Calculated properties

Task: estimate the transition-state theory on r²SCAN+rVV10 result for dicarbonyl(cyclopentadienyl)(ethyl)ruthenium adsorbed on clean (001) surface of C54-TiSi2 (surface cell area 1.57 nm²) (remark: not checked against measurements; includes a rearrangement of the surface; the adsorbed molecule has a nearly broken bond; the slab has a lower form).
Answer: activation energy for molecular desorption from the Arrhenius equation at 250 °C 2.85 eV, log10 of the prefactor of molecular desorption in s⁻¹ at 250 °C 22.4, log10 of the rate constant for non-dissociative desorption in s⁻¹ at 150 °C -11.6, log10 of the rate constant for non-dissociative desorption in s⁻¹ at 250 °C -5.0, log10 of the rate constant for non-dissociative desorption in s⁻¹ at 350 °C -0.7 and log10 of the rate constant for non-dissociative desorption in s⁻¹ at 450 °C 2.5

Q: What does scalar-relativistic r²SCAN give for an isolated neutral Ga–Hg atom pair (for the lowest-energy unrestricted determinant found)?
A: The net number of unpaired electrons at 0.35 Å is 3, the net number of unpaired electrons at 0.4 Å is 1, the net number of unpaired electrons at 0.45 Å is 1, the net number of unpaired electrons at 0.5 Å is 1, the net number of unpaired electrons at 0.6 Å is 1 and the net number of unpaired electrons at 0.7 Å is 1.

Task: estimate the HISS result for Cl occupying the oxygen site in amorphous 3:1:1 In-Ga-Zn oxide (site: O, original coordination: 3 In (2.06, 2.06, 2.17 Å), Fermi level: CBM, reference states: ½Cl2 and ½O2) (remark: a learned potential made the glass; not checked against measurements; one site in one model).
Answer: formation energy of the defect in the +1 charge state 1.06 eV

Task: estimate the ωB97M-V//ωB97X-D3(BJ) result for gaseous SiF3(Me-amd) (name: (N,N'-dimethylacetamidinato)trifluorosilane) (remark: not checked against measurements; the ion is at best metastable).
Answer: anion vertical detachment energy 1.33 eV

Q: What does optB88-vdW//rev-vdW-DF2 give for the reaction H2* → 2 H* on Ru(0001) precovered with 1.3 dmbd per nm² (1.59 nm² cell, dmbd: 2,3-dimethylbutadiene) (remark: the same calculation in rev-vdW-DF2 missed its lab check on clean surfaces' barriers)?
A: The activation barrier relative to the adsorbed reactant is 0.11 eV, the activation energy of the reverse reaction from the separately adsorbed products is 0.64 eV and the apparent activation energy relative to the gas-phase reactant is -0.29 eV.

Task: estimate the PBEsol + Boltzmann transport with a constant mean free path result for pyrite-type RhTe2 (relaxed using the r2SCAN functional) (remark: the same calculation in r2SCAN missed its lab check).
Answer: ordinary Hall coefficient R0 in the weak-field limit at 295 K (negative for electron-like carriers) -1.86 ×10⁻¹⁰ m³/C

Q: What does scalar-relativistic r²SCAN give for an isolated pair of neutral Ru and Sn atoms (lowest electronic state found, relative to the separate atoms) (remark: not checked against measurements)?
A: The interatomic potential at 0.35 Å is 8563.5 eV, the interatomic potential at 0.4 Å is 5884.4 eV, the interatomic potential at 0.45 Å is 4229.7 eV, the interatomic potential at 0.5 Å is 3140.0 eV, the interatomic potential at 0.6 Å is 1797.6 eV and the interatomic potential at 0.7 Å is 1029.0 eV.

Task: estimate the PBEsol on HSE06 geometries result for a complex of N substituting for O and C substituting for O (N_{O}–C_{O}) in corundum (Al2O3) (charge +1, spin 1, about C1 symmetry, nucleus: Al with 5 O at 1.86 to 1.99 Å and 1 C at 2.02 Å, 2.02 Å from the atom with the most spin) (remark: the ground state is unsure; the sign means little, as η is near 1).
Answer: ²⁷Al nuclear quadrupole coupling constant (NQCC) -4.72 MHz

Q: What does r2SCAN give for an O atom (bonded to 1 In and 2 Ga; 2.87 Å from the defect) at an O vacancy holding two H (charge 0; as two H on metals; the missing O was bonded to 2 In, 1 Ga and 1 Zn; nearest metals In at 2.1 Å, In at 2.1 Å, Ga at 2.3 Å, Zn at 2.8 Å and Ga at 3.3 Å) in amorphous In-Ga-Zn-O (In:Ga:Zn = 3:1:2) (remark: such values missed their lab check; a learned potential made the glass; includes a lasting rearrangement of the glass)?
A: The ¹⁷O quadrupolar coupling constant C_Q is 4.59 MHz and the electric field gradient asymmetry parameter is 0.46.

Task: estimate the LAK on r²SCAN geometries result for a Ga atom (bonded to 5 O at 1.88 to 2.00 Å) in am-Ga2O3 (pristine, quenched model 4) (remark: such values missed their lab check; a learned potential made the glass).
Answer: NQCC C_Q for Ga-71 17.2 MHz

Q: What does r²SCAN+rVV10 give for the reaction Si-N + H2 → Si-H + H-N of one molecule with one Si-N bond in H-containing amorphous SiBCN (8 at.% H, simulated as Si28B24N54C8H10) (at one 1.9 Å bond picked for a low product, with the attacked Si bonded to 3 N and 1 C, and the leaving N to 1 B and 2 Si at angles of 103° and 154° to the bond, in the product) (remark: the glass is a bond-switching model; other bonds change too)?
A: The leaving-group distance d(Si–N_lg) at the attacked Si is 3.23 angstrom, the Si–H attack distance (target atom to the attacking atom of the molecule) is 1.46 angstrom, the H(attacking)–H(transferred) distance is 2.24 angstrom and the d(N_leaving–H_transferred) is 1.02 angstrom.

Task: estimate the ωB97M-V//ωB97X-D3(BJ) result for the gas-phase ligand exchange via proton transfer TaCl5 + (CH3)2NNH2 → Ta(CH3N(CH3)NH)Cl4 + HCl.
Answer: Eckart tunnelling factor κ at 100 °C for the highest TS 1, Eckart tunnelling factor κ at 200 °C for the highest TS 1, Eckart tunnelling factor κ at 300 °C for the highest TS 1 and Eckart tunnelling factor κ at 400 °C for the highest TS 1

Task: estimate the one-shot HSE06 on r²SCAN+rVV10 orbitals and geometries result for a free-standing (112) film of 8 cation layers cut from tetragonal (P42/nmc) Hf0.5Zr0.5O2 (indexed on a 3.6 × 3.6 × 5.2 Å cell, Hf and Zr in alternate planes, with 2 H2O taken up on each face per 37 Å² cell) (remark: not checked against measurements; it may have no barrier to the lower form; only metastable).
Answer: excess energy over the bulk monoclinic (P21/c) polymorph and free H2O molecules at 0 K 180.6 meV per cation

Task: estimate the ωB97M-V//ωB97X-D3(BJ) result for gaseous HfCl2(OH)2 (name: dichlorodihydroxohafnium).
Answer: E(cation, optimized) − E(cation, neutral geometry) -0.74 eV

Task: estimate the r2SCAN result for a Si dangling bond (backed by two Si and one Ge, a model of the Pb1 centre) near the interface of SiO2 on Si0.75Ge0.25(001) strained to Si (1.0 Å into the Si0.75Ge0.25 from interface 1, total charge +1, reaction: Si-H + H in a bond of the channel → bare Si + H2) (remark: one path at one site in one model; an end point may not be fully relaxed; the reactants have a lower arrangement; the same calculation in HSE06 missed its lab check).
Answer: ΔE‡ (forward) 0.69 eV and reaction energy, ΔE 0.16 eV

Task: estimate the ωB97M(2)//PBE0-D3(BJ) result for the gas-phase reaction SiCl3(hfac) → SiCl3 + hfac (hfac: hexafluoroacetylacetonato) (remark: not checked against measurements).
Answer: reaction enthalpy for bond cleavage at 298 K 417.2 kJ mol⁻¹

Task: estimate the ωB97X-D3(BJ) result for gaseous NiBr(NH2)⁺ (doublet, cation of: amidobromonickel) (remark: a ground state's spin is unsure).
Answer: r(Ni-Br) 2.165 angstrom, r(Ni-N) 1.929 angstrom and ∠Br–Ni–N 170 deg

Q: What does r²SCAN+rVV10 give for the reaction O-Ru(EtCp)* + H2 → O-RuH* + EtCpH (co-reactant's ligand exchange; following O-H* + Ru(EtCp)(dmpd) → O-Ru(EtCp)* + Hdmpd; the grafted Ru is bonded to one O and one OH of the surface; dmpd = 2,4-dimethylpentadienyl) on α-cristobalite SiO2(101) with 4.9 single silanols per nm² (1.63 nm² cell) (remark: the reference surface relaxed to a lower form; the saddle covers only part of the step)?
A: The ZPE shift of the forward reaction barrier, from the adsorbed state is -0.03 eV and the zero-point energy correction to the transition-state energy relative to the separated reactants is 0.13 eV.

Q: What does r²SCAN ΔSCF on r²SCAN+rVV10 geometries give for a Ge atom (in GeH; bonded to H, and to 4 W of the surface) of reacted GeH4 (split into GeH (on W) and 3 × H (on W)) on adsorbate-free W (110) facet (θ = 0.88 nm⁻²) (remark: its lab check passed, but had no case like this; a 3p hole stands in for the 3d one; other products may be lower)?
A: The Ge 3d5/2 core-level binding energy relative to EF (calibrated against one experimental peak) is 28.47 eV.

Task: estimate the B2GP-PLYP-D3(BJ)//ωB97X-D3(BJ) result for the gas-phase electron-impact dissociative ionization e + SiClBrI2 → SiClBrI⁺ + I + 2e (remark: not checked against measurements).
Answer: thermochemical threshold at 0 K 10.42 eV

Q: What does LAK give for GaRhY [#62] (after r2SCAN structural relaxation, unit cell with b < a < c)?
A: The ballistic conductance per unit area across the (111) plane is 0.564 ×10¹⁵ S/m².

Task: estimate the transition-state theory on optB88-vdW//r²SCAN+rVV10 result for the reaction MoCl5 → MoCl4* + Cl* at a full inhibitor layer of methanesulfonic acid (bound by MeSO3H → CH3SO3* + ½ H2; 5.9 per nm²) on bare (110) face of molybdenum (10 Pa gas pressure, 1.54 nm² cell) (remark: not checked against measurements; each molecule is taken to wait as the bound ion; the adsorbed precursor is ionized, so this holds only at about one per cell; the inhibitors move aside, over an unknown barrier; the product can fall back, so it assumes a further step that takes 1 s; with estimated vibrations).
Answer: log10(r_net / s⁻¹) per site at 250 °C, competing reactions neglected -19.5, log10(r_net / s⁻¹) per site at 400 °C, competing reactions neglected -18.3 and log10(r_net / s⁻¹) per site at 550 °C, competing reactions neglected -17.5

Q: What does HSE06 give for a Si atom (bonded to 1 H at 1.49 Å and 3 C at 1.85 to 1.88 Å; bonded to the added H; 0.9 Å into the 4H-SiC from the interface at the Si face (0001) of 4H-SiC) at interstitial H (charge -1; 0.6 Å into the amorphous SiO2 from the interface at the Si face (0001) of 4H-SiC) in a stack of SiO2 on 4H-SiC(0001) and (000-1) (remark: one small model of the interface)?
A: The q_Si (IAO, ground state) is 0.92 e.

Task: estimate the r²SCAN+rVV10 result for lone Pd atom on a substrate-free pristine InSe single layer (at the minimum-energy position).
Answer: magnitude of z relative to the sheet midplane 0.29 angstrom, QB(Pd) -0.64 e, Hirshfeld magnetic moment of Pd 0.00 μ_B, total magnetic moment 0 μ_B and closest Pd–In distance 2.63 angstrom

Task: estimate the r2SCAN result for t-ZrO2:Sb (P42/nmc) with 12.5% Sb on the cation sublattice and 3.12% charge-compensating V_O on the O sublattice (relaxed lattice parameters and positions (zero stress), one Zr28Sb4O62 SQS, no configurational averaging) (remark: not checked against measurements; the tetragonal cell is distorted, and is tetragonal only on average).
Answer: average ion-clamped dielectric constant ε∞ 5.23

Q: What does r²SCAN+rVV10 give for the reaction Si-C + HCl → Si-Cl + H-C of one molecule with one Si-C bond in hydrogenated amorphous silicon carbonitride (SiCN:H) with 39% H (modelled as Si36N22C28H54) (at one 1.87 Å bond picked as typical, with the attacked Si bonded to 1 N and 3 C, and the leaving C to 2 H and 2 Si at angles of 105°, 113° and 117° to the bond) (remark: the glass is a bond-switching model)?
A: The calculated supercell bandgap at the Γ point prior to insertion of the molecule is 3.94 eV, the calculated HOMO–LUMO gap of the reactant-complex cell at Γ is 3.94 eV and the calculated Γ-point band gap of the product supercell is 4.19 eV.

Task: estimate the rev-vdW-DF2 result for the reaction Al(acac)(CH3)2* → Al(acac)(CH3)* + CH3* on Al-terminated RuAl(100) (acac: acetylacetonate) (remark: this method puts whole depositions too far uphill).
Answer: ΔE of reaction with adsorbates at infinite separation 0.01 eV

Task: estimate the B2GP-PLYP-D3(BJ)//ωB97X-D3(BJ) result for the gas-phase dissociative ionization e⁻ + TiCp(OH)3 → Ti(OH)3⁺ + Cp + 2 e⁻ (remark: not checked against measurements).
Answer: thermochemical threshold at 0 K 10.39 eV

Task: estimate the RPBE//rev-vdW-DF2 result for the reaction Al(iPr-amd)* → Al* + iPr-amd* on Cu(111) (iPr-amd: N,N'-diisopropylacetamidinate) (remark: this method puts whole depositions too far uphill).
Answer: ΔE of reaction with adsorbates at infinite separation 2.51 eV

Task: estimate the r²SCAN-D4//ωB97X-D3(BJ) result for dissociative electron ionisation of an isolated NO3 molecule giving neutral NO2, O⁺ and 2 outgoing electrons (parent molecule: the neutral radical of the nitrato ligand) (remark: not checked against measurements).
Answer: thermochemical threshold at 0 K 16.16 eV

Task: estimate the r²SCAN+rVV10 result for polar orthorhombic (Pca21) HfO2 with Gd on 6.25% of the cation sites and Ta on 6.25% of the cation sites (stress-free, one quasi-random Hf28Gd2Ta2O64 cell, lowest unconstrained path found for polarization reversal in 32 formula units) (remark: not checked against measurements).
Answer: polarisation switching barrier 54.8 meV per formula unit

Task: estimate the PBEsol result for the Pd vacancy on Pd-terminated Fe2P-type Pd2Si(10-11) (ideal cut, lowest-energy termination) (remark: not checked against measurements; the crystal distorts easily, so it may depend on the cell).
Answer: effective formation energy (stoichiometric bulk reference, 300 °C) 0.33 eV